Simulation summary

r2SCAN meta-GGA predicts that substitutional S on the N site (next to 1 Mg and 3 Sc) in tetragonal MgSc6SnN8 (magnesium scandium tin nitride) in P-42m (1 out of 16) has a cell length a of 4.943 Å, a length of lattice vector c of 9.753 Å, a doped-site bond distance d_avg, averaged over the 4 nearest neighbours of 2.428 Å and a relative change in mean atomic volume of 3.412 %.